Compound; Space group; Method; Result
B2 TiCo; Pm-3m; r²SCAN; "largest atom-resolved magnetic moment 1.40 Bohr magnetons; net magnetization 0.39 T; Fermi-level spin polarization magnitude 66 %; energy of the lowest non-ferromagnetic order relative to the ferromagnetic state 84 meV per magnetic atom"
Cr2Rh4C; P-3m1; r²SCAN; "largest atom-resolved magnetic moment 0.94 Bohr magnetons; net magnetization 0.00 T; Fermi-level spin polarization magnitude 0.00 %; energy of the lowest non-ferromagnetic order relative to the ferromagnetic state -29 meV per magnetic atom"
Mg3ZnFe4P16O48; P2; r2SCAN+U; "largest atom-resolved magnetic moment 3.46 Bohr magnetons; net magnetization 0.00 T; energy of the lowest non-ferromagnetic order relative to the ferromagnetic state -2 meV per magnetic atom"
Hf3V2Ga6; Pmmn; r²SCAN; "largest atom-resolved magnetic moment 1.54 Bohr magnetons; net magnetization 0.00 T; Fermi-level spin polarization magnitude 0.00 %; energy of the lowest non-ferromagnetic order relative to the ferromagnetic state -95 meV per magnetic atom"